r²SCAN predicts that Sc substituting for Nb in D022 NbAl3 (I4/mmm) (20% Sc) has a density of states within about 0.4 eV of the Fermi level of 0.277 states/eV per atom. r2SCAN+SOC gives Pd substituting for Au in Mg2Y3Au2AgIn (Cm) (1 in 6) a density of states within about 0.4 eV of the Fermi level of 0.616 states/eV per atom.